r²SCAN predicts that Ga2Al2BAs5 [P1] (P1 order with 53% unlike pairs) has an energy relative to the Cm order with 58% unlike pairs of 0.168 meV/atom.